Simulation summary

We ran LDA on Cu2AlInO4 [#156] (1:1 superlattice) (remark: doubtful: the run may have ended in a false, metastable or unconverged electronic or spin state) and found that its net magnetization is 0.14 Bohr magnetons per atom. When Ni4SbPAs2 [Pmm2] (2 + 2 superlattice) is calculated with PET-OMat-S (machine-learned potential), the mean atomic volume is 14.8 Å3/atom. We ran PBEsol on CoPtNi2Cu2 [#156] (1:1 superlattice) and found that its mean atomic volume is 11.7 Å3/atom. We ran Stillinger-Weber (force field) on ZnCdHg2S4 [#156] (1:1 superlattice) and found that its mean atomic volume is 23.6 Å3/atom.